Computed values

the gas-phase dissociative ionization e⁻ + Mo(C2H4)(CO)5 → Mo(CO)5 + C2H4⁺ + 2 e⁻ was studied in B2GP-PLYP-D3(BJ)//ωB97X-D3(BJ) (remark: not checked against measurements), where its 0 K thermochemical threshold energy equals 11.53 eV. Within ωB97X-D3(BJ), gaseous FeCp(SiH3)(CO)2⁺ (doublet, cation of: dicarbonyl(cyclopentadienyl)(silyl)iron) is found to have a Hirshfeld spin population on the SiH₃ ligand of -0.04 and a Hirshfeld spin per CO of 0.03. The ligand transfer F* + SiCl2(CH3)2 → Cl* + SiFCl(CH3)2, which hands Cl to a top Al atom (originally bonded to 5 F) on α-AlF<sub>3</sub>(01-12), five-coordinated site (surface area of 1.92 nm² per cell) was studied in transition-state theory on r2SCAN+rVV10 (remark: this method missed its lab check on barriers; the products lie above the transition state), where its lg(k/s⁻¹) at 150 °C, reactant already adsorbed equals 8.1, its lg(k/s⁻¹) at 250 °C, reactant already adsorbed equals 8.9 and its lg(k/s⁻¹) at 350 °C, reactant already adsorbed equals 9.4. Within rev-vdW-DF2, the band of the bend of OH bonded to Si (mixed with the motion of the slab's own bonds; Si-O stretch of OH bonded to Si; the 3rd highest in wavenumber of 4 such; one mode per cell) at the reacting site before the step O-H* + Hf(NEtMe)4 → O-Hf(NEtMe)3* + HNEtMe on amorphous SiO2 with 4.1 OH per nm² (1.5 nm² cell) (remark: such values missed their lab check in r2SCAN+rVV10; one small patch, and a learned potential made the glass; less sure, as it couples to atoms that were held) is found to have a harmonic frequency of 851 cm⁻¹. Ru at an interstitial site in rhombohedral yttrium oxide fluoride (space group #166) was studied in r2SCAN with HSE06 band edges (remark: a lower state may be missing; less sure for a partly filled d or f shell; an unsure finite-size correction; the host's gap may be too narrow), where its (3+/2+) defect level above the top of the valence band equals 2.02 eV and its (3+/2+) defect level below the bottom of the conduction band equals 4.62 eV. The reaction Zn* + 2 HCl(g) + 2 PEt3(g) → Zn vacancy holding 2 H + ZnCl2(PEt3)2(g) at a top Zn atom (originally bonded to 3 O) on wurtzite-type ZnO(10-10), clean surface (surface area of 1.34 nm² per cell) was studied in HSE06-D3(BJ)//r2SCAN+rVV10 (remark: not checked against measurements), where its overall reaction energy per removed atom equals -3.61 eV. Ti substituting for Al in L12 scandium trialuminide was studied in DFT-PBEsol (remark: not checked against measurements), where its maximum ∂E<sub>form</sub>/∂ε over orientations, uniaxial tension along [100] with lateral relaxation equals -7 meV/%. Sb substituting for Ti in rhombohedral Pb<sub>2</sub>ZrTiO<sub>6</sub> (lead zirconate titanate 50/50) (space group #160) was studied in DFT-HSE06 (remark: this charge state isn't settled), where its distance between Sb and its nearest neighbor O in the +1 charge state equals 1.96 Å, its Sb displacement from the ideal lattice site, charge state +1 equals 0.13 Å, its distance between Sb and its nearest neighbor O in the -1 charge state equals 2.06 Å and its Sb displacement from the ideal lattice site, charge state -1 equals 0.13 Å. aqueous [Ru(C2H7NO)(H2O)4]³⁺ (octahedral, doublet, ligand bound by 1 alcohol OH and 1 amine N, protonated at coordinated alcohol O; ligand, in any protonation state: ethanolamine) was studied in B3LYP-D4/C-PCM with no outer waters, where its bond length from Ru to the ligand's alcohol OH equals 2.035 Å, its Ru–N(amine) distance equals 2.073 Å, its r<sub>min</sub>(Ru–O<sub>water</sub>) equals 2.032 Å and its length of the longest ruthenium–water bond equals 2.131 Å. the gas-phase reaction Ta(NtBu)(NMe2)3 + H2O → Ta(NtBu)(NMe2)2(OH) + HNMe2 was studied in ωB97M(2)//PBE0-D3(BJ) (remark: not checked against measurements), where its molar enthalpy of reaction, Δ_rH_m, at 298 K equals -43.1 kJ mol⁻¹. Within HISS, nitrogen substituting for oxygen in amorphous indium gallium zinc oxide (In:Ga:Zn = 1:1:4) (3-fold O site, pre-defect distances 1.90/1.91 Å to Zn and 2.07 Å to In) (remark: a learned potential made the glass; not checked against measurements, and a related check on crystals missed; a single hole may be bound too weakly; one site in one model; may include the glass's own relaxation) is found to have a (0/-) defect level below the bottom of the conduction band of 1.04 eV and an acceptor ionization energy (0/-) of 2.27 eV. Within RPBE//r2SCAN+rVV10, the reaction Cl* + H* → HCl(g) (recombinative desorption) at neighbouring atoms of two dimers in one row (Ge-Cl and Ge-H) on otherwise H-covered Si(001)-2×1, with its top two layers of Ge (A = 2.36 nm² per surface cell) (remark: r2SCAN+rVV10 missed its lab check on barriers; the saddle may be that of another motion) is found to have an E<sub>act</sub> of 1.70 eV, an E<sub>b</sub>,rev referenced to the adsorbed products of 0.01 eV and an energetic span of the reaction path, desorption included (largest rise from any state to a later one) of 1.70 eV. Within optB88-vdW//rev-vdW-DF2, the reaction cyclo[C(CHCH3)CHCHCHCHCH]* → cyclo[C(CHCH2)CHCHCHCHCH]* + H* on Mo(110) (remark: the same calculation in rev-vdW-DF2 missed its lab check) is found to have an activation energy from the adsorbed reactant of 0.39 eV. a freestanding corundum-type Al<sub>2</sub>O<sub>3</sub> (α phase, R-3c) nanosheet with (11-20) faces and a thickness of 6 cation layers (both surfaces with 2 × (2 F in place of one O) per 36 Å² cell each, indexed to a 4.8 Å × 4.8 Å × 13.0 Å cell) was studied in r2SCAN+rVV10 (remark: not checked against measurements), where its diagonal component of the surface stress tensor along the 5.12 Å cell edge (tension positive) equals -1.32 N/m, its surface stress σ<sub>s</sub> perpendicular to the 5.12 Å cell vector (negative if compressive) equals 1.20 N/m and its shear surface stress abs(f<sub>12</sub>) (axis 1 along the 5.12 Å lattice vector) equals 0.95 N/m. A Zn atom (bonded to 4 O at 1.87 to 2.14 Å) in amorphous phase of InGaZnO<sub>4</sub> (3 K/ps quench) (sample 4, generated by quenching, no defect introduced) was studied in HSE06 on r2SCAN geometries (remark: such values missed their lab check; a learned potential made the glass), where its C_Q (e²qQ/h) of ⁶⁷Zn equals -25.8 MHz. oxygen vacancy (V_O) in amorphous indium gallium zinc oxide with In:Ga:Zn = 1:3:2 (site average) was studied in HISS (remark: a learned potential made the glass; not checked against measurements), where its (2+/0) defect level below the bottom of the conduction band equals 0.64 eV, its E<sub>CBM</sub> − ε(+2/0), with any energy-lowering hop made in each charge state equals 0.47 eV and its ε(+2/0) below the CBM, with both charge states at the same site equals 0.74 eV.